First-principles data

| Formula | Symmetry | Case | Method | Longest Zr–neighbour distance in the first coordination sphere [Å] | Volume change [%] |
|---|---|---|---|---|---|
| orthorhombic ZrV₂N | Cmmm | at 15 gigapascals | r2SCAN | 2.242 | -6.814 |